Simulation summary

transition-state theory on ωB97M-V//r2SCAN+rVV10 run on amorphous SiO2 surface with an OH density of 4.1 nm⁻², (cyclopentadienyl)tris(dimethylamido)hafnium adsorbed on a full inhibitor layer of pivalic acid (bound by tBuCOOH + OH* → C5H9O2* + H2O; 2.8 per nm²), less one molecule per cell,, lateral cell area: 1.45 nm² (remark: not checked against measurements; one patch of a glass that a learned potential made; the slab has a lower form; with estimated vibrations) finished: Arrhenius activation energy of molecular desorption at 250 °C = 1.03 eV, common logarithm of k_des in s⁻¹ for the molecularly adsorbed species leaving intact at 150 °C = 6.8, common logarithm of k_des in s⁻¹ for the molecularly adsorbed species leaving intact at 250 °C = 9.1, common logarithm of k_des in s⁻¹ for the molecularly adsorbed species leaving intact at 350 °C = 10.7